Ti3Mo2CrN6 in P3m1, on the lattice of Hf3Mo2CrN6 by r²SCAN => magnetization M 0.18 Bohr magnetons per atom
TiNbSi₂ in Cmmm by PET-OMAD-S (machine-learned potential) => volume 15.0 Å^3/atom
WTiO₅ in Pmc2₁, +2% (001) biaxial strain, out-of-plane dimension fixed by GGA-PBE => ⟨dNN⟩ 1.819 Å, distance from tungsten to the closest atom in its first coordination shell 1.750 Å, longest W–neighbour distance in the first coordination sphere 1.944 Å
AlAuAg₂ in P3m1, under 2.5 GPa pressure by SCAN => density of states within about 0.2 eV of the Fermi energy 0.185 states/eV per atom, Fermi velocity averaged over the Fermi surface 11.22 10⁵ m/s
PdCoGeSi in P4mm by GGA-PBEsol => enthalpy of formation -0.36 eV/atom
CoMgPt₂O₄ in P2/m by MACE-MPA-0 (machine-learned potential) => volume 11.1 Å^3/atom
silver niobium oxide (AgNbO₃) in Fd3̄m by r2SCAN+D3(BJ) => electron effective mass 0.46 m_e
chalcopyrite AgAlSe2 in I-42d by PBE+D3(BJ) (remark: without LO-TO splitting) => highest phonon wavenumber at q = 0 (without LO–TO splitting) 362 cm^-1
Al₂YLaO₆ in R32, ε_[0001] = -2.4%, uniaxial by GGA-PBE => unit-cell edge length a 5.386 Å, cell length c 12.69 Å, crystal density 5.902 g/cm^3, ⟨dNN⟩ 1.998 Å, distance from lanthanum to the closest atom in its first coordination shell 2.417 Å, longest La–neighbour distance in the first coordination sphere 2.417 Å
AlCoAg₂ in P4/mmm, under 6 GPa pressure by rev-vdW-DF2 (remark: without LO-TO splitting) => highest phonon wavenumber at q = 0 (without LO–TO splitting) 284 cm^-1
ZrHf7Si8 in Pmmm, at 16 GPa by LDA => density of states within about 0.4 eV of the Fermi energy 0.415 states/eV per atom
LiO₄Br, 2D sheet, using the LiO₄I cell parameters by LDA => calculated E_gap 3.09 eV